amorphous ternary oxide containing indium and gallium in a mole ratio of 1 to 1, O atom (bonded to 2 In and 1 Ga; 3.85 Å from the defect) at an O vacancy holding one H (charge +1; as H on metal; the missing O was bonded to 3 In and 1 Ga; nearest metals Ga at 1.9 Å, In at 2.3 Å, In at 2.6 Å, In at 2.7 Å and Ga at 3.6 Å) | HSE06 on r2SCAN geometries (remark: such values missed their lab check; a learned potential made the glass) | electric quadrupole coupling constant C_Q of the O-17 nucleus: 5.99 MHz